Simulation summary

| Crystal | Space group | Theory | G-modulus [GPa] | Young's modulus E [GPa] | Poisson's ratio σ | Crystallographic density Dx [g/cm³] | Bulk modulus −V(∂P/∂V) [GPa] | Universal anisotropy index (5G_V/GR + KV/KR − 6) |
|---|---|---|---|---|---|---|---|---|
| Chevrel phase CdMo6S8 | - | DFT (r2SCAN) | 21.2 | 57.7 | 0.36 | 5.65 | 64.0 | 6.4 |
| SrYRh2In4 | Amm2 | DFT (r2SCAN) | 28.6 | 76.6 | 0.34 | 7.72 | 77.3 | 1.8 |